DFT results

Crystal & Space group & Method & Volume [Å3/atom] \\
\hline
RbTlCl$_2$ & No. 225 & r²SCAN+rVV10 & 28 \\
AuReO$_4$ & No. 63 & r2SCAN & 17 \\